[r2SCAN] ZnO (zinc oxide), complex of a Zn vacancy and Ag incorporated on the Zn sublattice (VZn–AgZn), total spin moment of 1 μB in the -2 charge state and 0 μB in the -3 charge state (remark: the pair isn't bound at some charges; one charge would lose its carrier to a band; this method missed its lab check): transition level above valence band (-2/-3) = 1.61 eV, transition level below conduction band (-2/-3) = -0.35 eV
[HSE06] ordered AlSb0.125As0.875 (F-43m, no. 216), Ni interstitial (Ni_i), atomically ordered alloy (remark: a lower state may be missing; less sure for a partly filled d or f shell; this method missed its lab check): transition level above valence band (+1/0) = 0.72 eV, transition level below conduction band (+1/0) = 0.94 eV
[HSE06] ZrSiO4 (zirconium silicate) (I41/amd, no. 141), Co interstitial (Co_i) (remark: a lower state may be missing; less sure for a partly filled d or f shell; a charge may not be stable; the carriers may be the host's own; the host's gap may be too narrow; this method missed its lab check): transition level above valence band (-1/-2) = 6.09 eV, transition level below conduction band (-1/-2) = 0.36 eV, transition level above valence band (-2/-3) = 6.46 eV, transition level below conduction band (-2/-3) = 0.00 eV
[G0W0@r²SCAN + r²SCAN+rVV10 relaxation energies] zinc-blende CdTe (F-43m), Pb on Cd's site (remark: spin-orbit coupling matters here, and is left out; not converged with the cell's size; not checked against measurements): transition level above valence band (+1/0) = 0.61 eV